B substituting for S in Zr5Pb3S in P63/mcm (1 in 4) was studied in PBEsol, where its density of states within about 0.4 eV of the Fermi energy equals 0.541 states/eV per atom. The (010) facet of Mn$_{2}$HfWO$_{8}$ (manganese hafnium tungsten oxide) in Cmmm (7.0 Å film) was studied in PBEsol (remark: not the ground state), where its maximum atom-resolved spin moment equals 3.297 μ_B. A neutral Al-on-Sb antisite (AlSb) (site 2 of 4) in In$_{2}$AlAsSb$_{2}$ in P3m1 (36-atom cell, from the pure elements) was studied in PBEsol, where its defect formation enthalpy ΔH$_{f}$ equals 1.51 eV. Within PBEsol, Sr$_{2}$CdBi$_{2}$ intermetallic in Cmc2$_{1}$ is found to have an atomic volume of 34.2 Å^3/atom. Within WC, the (001) facet of baddeleyite (zirconium oxide) (10.4 Å film) is found to have an ionization potential (IP) of 7.03 eV. Within HSE06, In$_{4}$Al$_{2}$P$_{5}$Sb in P1 is found to have a calculated largest eigenvalue gap in the neighborhood of the Fermi level of 1.347 eV and a calculated energy gap between occupied and unoccupied states of 1.347 eV. ordered CdS$_{0.2}$Se$_{0.8}$ in I$\bar{4}$ was studied in HSE06, where its calculated electronic band gap equals 1.58 eV. Within rVV10, P substituting for Te (PTe) (site 1 of 3) in Ta$_{2}$Mo$_{2}$Se$_{5}$Te$_{3}$ in P3m1 (1 in 9) is found to have a substitutional energy of 0.23 eV. rhombohedral KNaLiAu₃P₂ in R3m, rhombohedral was studied in vdW-DF-cx (remark: doubtful: the gap is so narrow that the bands may be inverted), where its CBM effective mass equals 0.24 m₀. P substituting for N (PN) (site 1 of 3) in NaTCM (NaC$_{4}$N$_{3}$) in P$\bar{1}$ (1 in 18) was studied in r2SCAN (remark: doubtful: the cell isn't fully relaxed), where its substitutional energy equals 1.61 eV. Ba3Pd3Cu in C2/m was studied in MACE-MPA-0 (machine-learned potential), where its bulk modulus equals 30 GPa. Within r2SCAN+SOC, Zr substituting for Ta (4-fold site) in Ta5B2Ge in Fmmm (1 in 20) is found to have a density of states within about 0.4 eV of the Fermi energy of 0.364 states/eV per atom. La$_{2}$Cu$_{4}$As$_{2}$P in C222$_{1}$ was studied in r2SCAN, where its formation energy from the elements equals -0.69 eV per atom. Within r2SCAN, the (110) surface of CdSbSe2I in C2/m (7.9 Å film) is found to have a surface energy γ of 0.17 J/m2. Nb$_{2}$W$_{2}$S$_{7}$Te in Cm was studied in HSE12s, where its density of states within about 0.4 eV of the Fermi energy equals 0.382 states/eV per atom. Within r2SCAN, Zn substituting for Al (8-fold site) in HfNi4Al3 in R-3m (1 in 12) is found to have a substitutional energy of 0.89 eV.